Simulation summary

Within r2SCAN on HSE06 geometries, a defect pair of a Be-for-Ga substitution and a Zn-for-Ga substitution in GaN (gallium mononitride) (charge -1, spin 1/2, about C1 symmetry, nucleus: Ga with 4 N at 1.95 to 1.97 Å, 4.59 Å from the atom with the most spin) (remark: the isotropic part lacks core polarization; in a test radical the isotropic part was over 25% off the all-electron value) is found to have a Fermi contact term for ⁶⁹Ga of 0.25 MHz and an anisotropic part (A∥ − a_iso)/2 of the ⁶⁹Ga hyperfine interaction of 4.80 MHz.